r2SCAN with spin–orbit coupling run on orthorhombic SrMg2WN4 [#31] finished: valence-band spin-splitting energy = 0.00 meV, spin-orbit-induced spin splitting in the conduction band = 0.00 meV
r2SCAN run on triclinic Ti6IrN [#2] finished: bulk modulus B0 = 158 GPa
r2SCAN with spin–orbit coupling run on rhombohedral K4Pa3TaN8 [#166] finished: valence-band spin-splitting energy = 0.00 meV, valence-band spin-splitting strength αv = 0.00 eV Å, spin-orbit-induced spin splitting in the conduction band = 0.00 meV, coefficient α of the linear-in-k spin splitting in the conduction band = 0.00 eV Å
r2SCAN shifted to the HSE06 gap run on monoclinic Cs2NaMn(CN)6 [#14] finished: calculated absorption onset energy minus bandgap = 0.10 eV, E_onset (direct absorption, α = 10/μm) = 5.24 eV, coefficient of direct absorption for 589 nm light = 0.00 per μm, limiting efficiency of a 0.5-micrometre-thick solar cell based on the direct absorption spectrum = 2.8 %
r2SCAN+rVV10 run on triclinic C12H6O4·2H2O [#2] finished: nearest-neighbour H–O distance = 0.97 Å, nearest-neighbour C–H distance = 1.08 Å, nearest-neighbour spacing d(C–C) = 1.21 Å, nearest-neighbour C–O distance = 1.24 Å
r2SCAN run on trigonal SrBiPtO6 [#149] finished: shear modulus G = 36.4 GPa, Young's modulus = 96.6 GPa, Poisson's ratio = 0.33, calculated density = 7.20 g/cm^3, B = 83.2 GPa, universal elastic anisotropy index = 1.0
r2SCAN with spin–orbit coupling run on monoclinic Tl2HgF8 [#12] finished: valence-band spin-splitting energy = 0.00 meV, valence-band spin-splitting strength αv = 0.00 eV Å, spin-orbit-induced spin splitting in the conduction band = 0.00 meV, coefficient α of the linear-in-k spin splitting in the conduction band = 0.00 eV Å
r2SCAN run on monoclinic FrHCl6 [#12] finished: r2SCAN-calculated gap in the absence of spin-orbit effects = 2.69 eV
r2SCAN+rVV10 run on triclinic C16H10AgClN4O6 [#2] finished: band-gap shift per unit pressure = -109 meV/GPa, calculated band gap volume deformation potential = 1.79 eV, calculated hydrostatic deformation potential of the lowest direct gap (dE/d ln V) = 1.78 eV, B = 16.3 GPa
r2SCAN run on LaMg2Pd4Zn [R-3m] finished: volume-normalized absorption cross section of a small nanosphere in water (400–700 nm) = 26 μm²/μm³, volume-normalized absorption cross section of a small nanosphere in water (700–1350 nm) = 3.8 μm²/μm³
r2SCAN+rVV10 run on monoclinic C10H7ClN2O2 [#4] finished: mean Bader charge on carbon atoms = 0.41 e, mean Bader charge on hydrogen atoms = 0.15 e, mean Bader charge on oxygen atoms = -1.18 e, mean Bader charge on nitrogen atoms = -1.28 e, mean Bader charge on chlorine atoms = -0.23 e
r2SCAN run on La2Rh3Cu7 [P2/m] finished: unscreened intraband plasma energy = 3.60 eV, lowest principal unscreened plasma frequency = 2.65 eV, energy of the lowest-lying plasmon = 9.32 eV, plasmonic FOM (−Re ε/Im ε) at 633 nm = 0.26, total solar absorptance of an opaque surface = 39 %, T_lum (film thickness 10 nm) = 22 %